Calculated properties

## zincblende Al0.83Sc0.17N with 12.5% La cation substitution, relaxed lattice parameters and positions (zero stress), one Al34Sc8La6N48 SQS, no configurational averaging
LDA results
remark: not checked against measurements
energy relative to the wurtzite phase: 69.9 meV per formula unit